Computed values

1. tetragonal CuAu2BiSe4 (I-42m): DFT (PBEsol) DOS within ~0.4 eV of E_F 0.582 states/eV per atom, modulus of rigidity (Hill average) 9.90 GPa, isotropic Young's modulus in the Voigt–Reuss–Hill (VRH) scheme 28.31 GPa, elastic stiffness coefficient c11 76.98 GPa, elastic stiffness coefficient c12 64.67 GPa, elastic stiffness coefficient c13 62.50 GPa
2. AlB2-type NbB2: optPBE-vdW DOS within ~0.4 eV of E_F 0.362 states/eV per atom, orientationally averaged unscreened plasma frequency 8.370 eV, intraband plasma energy for polarisation parallel to the basal plane 8.303 eV, unscreened plasma frequency along c 8.503 eV, direction-averaged ρλ 5.989 10⁻¹⁶ Ω m², in-plane ρλ product 6.026 10⁻¹⁶ Ω m²
3. In7N3Sb4 (R3), at 4 GPa: DFT (PBEsol) DOS within ~0.4 eV of E_F 0.198 states/eV per atom
4. trigonal Fe2CoIr6 (P-31m): DFT (LDA) DOS within ~0.4 eV of E_F 1.191 states/eV per atom, spin polarization near E_F -2.62 %, maximum site-projected spin moment 2.314 Bohr magnetons
5. monoclinic Ca2HfZrSb4 (P2/m): DFT (LDA) DOS within ~0.4 eV of E_F 0.281 states/eV per atom
6. tetragonal Sr4Sc4In3Ga (I4mm), -1% uniaxial strain along [110]: optB88-vdW DOS within ~0.4 eV of E_F 0.766 states/eV per atom
7. monoclinic Hf2ZrIr6Pt3 (C2/m), +1.5% biaxial strain in the (001) plane, other dimensions held: MS-B86bl DOS within ~0.4 eV of E_F 0.506 states/eV per atom, strain energy 14.58 meV atom⁻¹, mean in-plane stress σ_∥ (positive = tensile) 9.854 GPa
8. tetragonal RuPd2Al3 (P4/mmm): hybrid DFT (HSE06) DOS within ~0.4 eV of E_F 0.214 states/eV per atom, maximum zone-centre vibrational frequency of the computational cell 407.2 cm-1
9. tetragonal Zr8HfTiGa2 (I4/mmm): hybrid DFT (HSE06) DOS within ~0.4 eV of E_F 0.898 states/eV per atom
10. tetragonal Pd2B (I4/mcm): DFT (PBEsol) DOS within ~0.4 eV of E_F 0.386 states/eV per atom, maximum zone-centre vibrational frequency of the computational cell 298.8 cm-1
11. triclinic NiAl3 (P-1): BEEF-vdW DOS within ~0.4 eV of E_F 0.468 states/eV per atom
12. cubic Pd3PtSi8 (Pm-3m): DFT (r2SCAN) DOS within ~0.4 eV of E_F 0.275 states/eV per atom
13. Ga3NSbAs (Cc): AM05 DOS within ~0.4 eV of E_F 0.094 states/eV per atom
14. tetragonal Ba4Sc4As3P (I4mm): DFT (PBEsol) DOS within ~0.4 eV of E_F 1.070 states/eV per atom, modulus of rigidity (Hill average) 13.49 GPa, isotropic Young's modulus in the Voigt–Reuss–Hill (VRH) scheme 34.17 GPa, maximum zone-centre vibrational frequency of the computational cell 297.5 cm-1, excess enthalpy over a mechanical mixture of P4/nmm BaScAs and P4/nmm BaScP 1.273 meV atom⁻¹, ν_H 0.267
15. HfTi5C3N3 (P4mm): DFT (LDA) DOS within ~0.4 eV of E_F 0.314 states/eV per atom
16. FrRbSeS3 (Cm): SG4 DOS within ~0.4 eV of E_F 0.500 states/eV per atom
17. monoclinic Nb4Pt (C2/m): DFT (PBEsol) DOS within ~0.4 eV of E_F 0.841 states/eV per atom
18. Mo3PtSe8 (R-3): DFT (r2SCAN) DOS within ~0.4 eV of E_F 0.272 states/eV per atom, spin polarization near E_F -53.63 %, maximum site-projected spin moment 1.587 Bohr magnetons
19. rhombohedral Pd3Mg (R-3m): DFT (r2SCAN) DOS within ~0.4 eV of E_F 0.779 states/eV per atom, maximum zone-centre vibrational frequency of the computational cell 254.8 cm-1
20. monoclinic Ti3NbAl2Ru6 (C2/m): GAM DOS within ~0.4 eV of E_F 0.449 states/eV per atom, excess enthalpy over a mechanical mixture of P4/mmm TiNbRu2 and P4/mmm TiAlRu2 -57.26 meV atom⁻¹
21. monoclinic TaNbPt2Pd8 (C2/m), +1.5% uniaxial strain along [100]: DFT (r2SCAN) DOS within ~0.4 eV of E_F 0.594 states/eV per atom, strain energy 1.792 meV atom⁻¹, tension-positive uniaxial stress 2.399 GPa
22. paramontroseite VO2 (Pnma), +3.6% shear strain between [001] and [100]: DFT (LDA) DOS within ~0.4 eV of E_F 0.613 states/eV per atom, spin polarization near E_F 63.70 %, maximum site-projected spin moment 0.979 Bohr magnetons
23. monoclinic SrTaP2O8 (C2/m): hybrid DFT (HSE06) DOS within ~0.4 eV of E_F 0.169 states/eV per atom
24. tetragonal Y3Ru2Ag (P4/mmm): r2SCAN+SOC DOS within ~0.4 eV of E_F 0.488 states/eV per atom
25. hexagonal MgB2: BEEF-vdW DOS within ~0.4 eV of E_F 0.228 states/eV per atom
26. tetragonal Hf6MoWCo4 (I4/mmm): hybrid DFT (HSE06) DOS within ~0.4 eV of E_F 0.575 states/eV per atom
27. Ta2WZn (P4/mmm): N12 DOS within ~0.4 eV of E_F 0.502 states/eV per atom
28. WAsO4 (Amm2): hybrid DFT (HSE06) DOS within ~0.4 eV of E_F 0.301 states/eV per atom
29. monoclinic Ca4TeSI2 (P2/m): DFT (r2SCAN) DOS within ~0.4 eV of E_F 0.449 states/eV per atom
30. tetragonal YNb2Ru3 (P4/mmm): SOGGA DOS within ~0.4 eV of E_F 0.857 states/eV per atom
31. orthorhombic LaYCo2 (Amm2): hybrid DFT (HSE06) DOS within ~0.4 eV of E_F 0.564 states/eV per atom, spin polarization near E_F -11.08 %, maximum zone-centre vibrational frequency of the computational cell 317.1 cm-1, maximum site-projected spin moment 1.752 Bohr magnetons, excess enthalpy over a mechanical mixture of P63/mmc LaCo and P63/mmc YCo 19.32 meV atom⁻¹
32. trigonal Pb3FeNb2O9 (P-3m1), on the lattice of Ba3FeNb2O9: MS0 DOS within ~0.4 eV of E_F 0.118 states/eV per atom, spin polarization near E_F -80.71 %, maximum site-projected spin moment 3.750 Bohr magnetons